First-principles data

Be2CdZn3Te6 in P3m1 (applied [1-100]–[11-20] shear of +4.5%) was studied in PET-OMat-S (machine-learned potential), where its E(ε) − E(0) equals 4.099 meV atom⁻¹ and its shearing stress equals 1.053 GPa. Within DFT-PBEsol, Al3PAs2 in P63mc (uniaxially strained by -3% along [1-100]) is found to have an E(ε) − E(0) of 6.959 meV atom⁻¹ and a uniaxial stress (+ tensile, − compressive) of -3.283 GPa. Within DFT (LDA), AgSnSb in F-43m (+2.25% axial strain along [001] at fixed cross-section) is found to have an E(ε) − E(0) of 3.383 meV atom⁻¹ and a uniaxial stress (+ tensile, − compressive) of 2.044 GPa. Within Tersoff (force field), GeSi3 in P-6m2 (under biaxial strain of -1% in the (0001) plane) is found to have an E(ε) − E(0) of 2.717 meV atom⁻¹ and an average in-plane stress (tensile positive) of -2.134 GPa. Within r2SCAN+SOC, CsYSnCl6 in P312 (under biaxial strain of -0.75% in the (0001) plane) is found to have an E(ε) − E(0) of 0.329 meV atom⁻¹ and an average in-plane stress (tensile positive) of -0.187 GPa. Within PET-OMAD-S (machine-learned potential), ZnHgS2 in Pmn21 (under biaxial strain of +0.75% in the (001) plane) is found to have an E(ε) − E(0) of 0.627 meV atom⁻¹ and an average in-plane stress (tensile positive) of 0.585 GPa. HgSc4As4Se in R3m (uniaxially strained by -1.5% along [11-20]) was studied in DFT (r2SCAN), where its E(ε) − E(0) equals 0.635 meV atom⁻¹ and its uniaxial stress (+ tensile, − compressive) equals -0.484 GPa. Within SevenNet-0 (machine-learned potential), InSnF5 in Immm (under biaxial strain of -0.75% in the (001) plane) is found to have an E(ε) − E(0) of 0.920 meV atom⁻¹ and an average in-plane stress (tensile positive) of -0.952 GPa. Within hybrid DFT (HSE06), SnGe3S2Se2 in R3m (-1.5% biaxial strain in the (0001) plane, other dimensions held) (remark: doubtful: the k-mesh, or the interpolation on it, may be too coarse) is found to have an E(ε) − E(0) of 4.169 meV atom⁻¹. Within DFT (r2SCAN), La4S2TeSeH4 in C2/m (under biaxial strain of +1.5% in the (010) plane, other dimensions fixed) is found to have an E(ε) − E(0) of 4.721 meV atom⁻¹ and an average in-plane stress (tensile positive) of 2.463 GPa. Ga2BAs3 in I-4m2 (under biaxial strain of +3% in the (001) plane, other dimensions fixed) was studied in PET-MAD-S 1.6+D3(BJ) (machine-learned potential), where its E(ε) − E(0) equals 19.47 meV atom⁻¹ and its average in-plane stress (tensile positive) equals 5.082 GPa. Within MACE-MPA-0 (machine-learned potential), Rh5Ni in P4/mmm (+2% uniaxial strain along [001], other dimensions held) is found to have an E(ε) − E(0) of 6.170 meV atom⁻¹ and a uniaxial stress (+ tensile, − compressive) of 7.041 GPa.